DFT results

crystal  space group  system  functional  remark  result
4H-SiC  P6₃mc  migration of the H interstitial, path: the lowest for long-range travel within one plane, charge -1  DFT-PBEsol  not checked against measurements  migration barrier 2.29 eV
hexagonal Cu-Sn compound Cu₃Sn  P6₃/mmc  at the r2SCAN equilibrium geometry  r2SCAN + Boltzmann transport with a constant mean free path  not checked against measurements  Δρ⊥/ρ0 (orbital, averaged over three axes, Bλ = 100 T·nm) 3.0 %; Δρ⊥/ρ0 (orbital, averaged over three axes, Bλ = 1000 T·nm) 55 %; longitudinal orbital MR (three-axis average, field × mean free path = 100 T nm) 1.5 %; longitudinal orbital MR (three-axis average, field × mean free path = 1000 T nm) 27 %
substitutional F at the O site in a-InGaZnO with In:Ga:Zn = 1:4:1  -  at an O site with original Ga–O bond lengths of 1.83, 1.92 and 2.15 Å  DD-PBE0  a learned potential made the glass; not checked against measurements; one site in one model  (+/-) transition level below the conduction band 0.07 eV
reversible dissociation of C₂H₆O₂(aq) to C₂H₅O₂⁻(aq) and H⁺(aq)  -  ligand, in any protonation state: ethylene glycol  LC-ωPBE-D3(BJ)/SMD//B3LYP-D4 with no outer waters and a literature proton hydration energy  the same calculation in ωB97M-V/SMD missed its lab check; the method's mean absolute error on like measurements is 3.8 log units  acid dissociation constant (pKa) at 25 °C 25.1